Simulation summary

Compound & Space group & Functional & Shear modulus [GPa] & Young's modulus [GPa] & Poisson ratio & Density [g/cm³] & Hydrostatic bulk modulus [GPa] & Universal anisotropy index \\
\hline
tetragonal BiCa$_{2}$Ba$_{2}$SbSe & I4mm & r²SCAN+rVV10 & 22.4 & 55.5 & 0.24 & 4.88 & 35.4 & 1.1 \\
trigonal Mg$_{4}$Bi$_{2}$O$_{9}$ & P$\bar{3}$c1 & DFT-r2SCAN & 76.7 & 195 & 0.27 & 6.35 & 140 & 0.08 \\